amorphous InGaZnO4, hydroxyl's O at interstitial H (charge +1) by LAK with a full core hole on r2SCAN geometries (remark: such values missed their lab check; a learned potential made the glass; some sites aren't minima in HSE06; some sites include a lasting rearrangement of the glass) → centroid of the O K-edge absorption (over 528 to 548 eV, with 1 eV broadening, calibrated to ZnO's measured peak, mean over the 7 sites where it's bonded to 1 Ga and 2 Zn) 539.56 eV, centroid of the O K-edge absorption (over 528 to 548 eV, with 1 eV broadening, calibrated to ZnO's measured peak, mean over the 6 sites where it's bonded to 2 In and 1 Ga) 539.34 eV, centroid of the O K-edge absorption (over 528 to 548 eV, with 1 eV broadening, calibrated to ZnO's measured peak, mean over the 4 sites where it's bonded to 2 In and 1 Zn) 539.50 eV, centroid of the O K-edge absorption (over 528 to 548 eV, with 1 eV broadening, calibrated to ZnO's measured peak, mean over the 3 sites where it's bonded to 3 In) 539.01 eV, centroid of the O K-edge absorption (over 528 to 548 eV, with 1 eV broadening, calibrated to ZnO's measured peak, mean over the 8 sites where it's bonded to 1 In and 1 Ga) 539.51 eV, centroid of the O K-edge absorption (over 528 to 548 eV, with 1 eV broadening, calibrated to ZnO's measured peak, mean over the 8 sites where it's bonded to 1 In, 1 Ga and 1 Zn) 539.34 eV